Al₂AsSb (space group I4̄2d) by r2SCAN+rVV10 and r2SCAN → m* (hole polaron) 0.50 m_e
MgGeAs2 (space group I-42d) by DFT-r2SCAN → m* (hole polaron) 0.30 m_e
Cu2Al2TeSe3 (space group C2) by DFT-r2SCAN → m* (hole polaron) 0.70 m_e
Ba₄CaS₅ (space group R3̄m) by r2SCAN+rVV10 and r2SCAN → m* (hole polaron) 2.3 m_e
MgTe₅Zn₄ (space group P3m1) by r2SCAN+rVV10 and r2SCAN → m* (hole polaron) 1.1 m_e
HgI₂O₆ (space group P2₁) by r2SCAN+rVV10 and r2SCAN → m* (hole polaron) 7.9 m_e
AlAs₈In₇ (space group F4̄3m) by r2SCAN+rVV10 and r2SCAN → m* (hole polaron) 0.47 m_e
Nb₂Pt₃S₈ (space group Pbam) by DFT-r2SCAN → m* (hole polaron) 1.5 m_e
AgAlSe₄Zn₂ (space group I4̄2m) by DFT-r2SCAN → m* (hole polaron) 0.82 m_e
AsCdPSi (space group Cc) by DFT-r2SCAN → m* (hole polaron) 0.28 m_e
MgHg2Se2S (space group Cmc21) by r2SCAN+rVV10 and r2SCAN → m* (hole polaron) 0.71 m_e
AgLa₃S₇Si (space group P6₃) by DFT-r2SCAN → m* (hole polaron) 2.7 m_e
AsCa₂MgSb (space group Cmc2₁) by r2SCAN+rVV10 and r2SCAN → m* (hole polaron) 1.4 m_e
Al₄As₄CdS (space group R3m) by DFT-r2SCAN → m* (hole polaron) 0.89 m_e
AgGaMg₂S₄ (space group I4̄2m) by DFT-r2SCAN → m* (hole polaron) 3.9 m_e
I₅K₂Pr (space group Pnma) by r2SCAN+rVV10 and r2SCAN → m* (hole polaron) 3.7 m_e